HSE06 predicts that a nitrogen vacancy defect complexed with substitutional beryllium on the aluminum site in AlN (charge -1, spin 1/2, about Cs symmetry, nucleus: N with 4 Al at 1.86 to 1.94 Å, 4.78 Å from the atom with the most spin, mean of 2 alike) has a smallest-magnitude principal value of the ¹⁴N hyperfine tensor of 23.3 MHz, a ¹⁴N principal hyperfine coupling constant (middle by magnitude) of 23.5 MHz, a ¹⁴N HFC tensor principal value of greatest magnitude of 29.2 MHz and a core-polarization correction to the ¹⁴N Fermi-contact hyperfine coupling of -1.39 MHz.